Calculated properties

| crystal | symmetry | case | functional | result |
|---|---|---|---|---|
| rhombohedral CMgSeSn | R3m, no. 160 | - | HSE06 | calculated band gap 0.20 eV |
| monoclinic FeS$_5$Th$_2$ | C2/c, no. 15 | FM | LDA | D(E) averaged from about 0.4 eV below to about 0.4 eV above E$_F$ 0.559 states/eV per atom; spin polarisation near the Fermi level -47.48 %; maximum local spin moment 2.525 Bohr magnetons |
| HfSe$_4$Sn | - | ultrathin sheet, strained -1% along both in-plane axes | PBE | work function 5.68 eV |
| rhombohedral ordered Cd$_{0.5}$Zn$_{0.5}$O | R-3m, no. 166 | - | PBEsol | average volume per atom 11.2 Å^3/atom |